First-principles data

InGa2AlSb4 (Aem2)
functional: PBEsol
E_form: -0.10 eV atom⁻¹

C12H12Cl4CuN2 (P-1, No. 2)
functional: r²SCAN+D3(BJ)-ATM
remark: doubtful: it includes the strain energy of another functional's geometry
E_form: -0.25 eV atom⁻¹

Cu3AgZn2Si2Te8 (C2, No. 5)
functional: PET-OMAD-S (machine-learned potential)
average volume per atom: 26.9 Å³/atom

ordered Cs0.5K0.5CaAs (P4mm, No. 99)
functional: PBEsol
harmonic average of the effective mass of holes over crystal directions: 0.707 m_0
Voigt–Reuss–Hill shear modulus: 9.09 GPa
E_Hill: 24.06 GPa
elastic modulus C11: 46.57 GPa
elastic modulus C12: 5.97 GPa

TiZr2Ru4Ge2Si2 (Immm, No. 71)
functional: PBEsol
Debye temperature Θ_D from the average sound velocity: 409.0 K

Zr8FeCoZn2 (I4/mmm, No. 139)
functional: LDA
electronic density of states near the Fermi level (within about 0.4 eV): 0.918 states/eV per atom
spin polarisation near the Fermi level: -5.73 %
largest single-site spin moment (m_max): 0.637 μB

Y3PbC (Pm-3m), -0.8% biaxial strain in the (110) plane
functional: LDA
calculated band gap: 0.00 eV

Ni6Ga2In (C2/m, No. 12)
functional: r²SCAN
E_form: -0.12 eV atom⁻¹

Ca3Ag2Sn2As4 (P-3m1, No. 164)
functional: SCAN
electronic density of states near the Fermi level (within about 0.4 eV): 0.141 states/eV per atom

ZnAl2GeO6 (P-6m2, No. 187)
functional: AM05
electronic density of states near the Fermi level (within about 0.2 eV): 0.071 states/eV per atom

Zn9Se8 (Fm-3m, No. 225)
functional: SevenNet-l3i5 (machine-learned potential)
B_0: 23 GPa

Ca2VInAl2S8 (P-42m, No. 111)
functional: PBEsol
remark: without LO-TO splitting
highest-frequency Γ mode without LO–TO splitting: 471 cm-1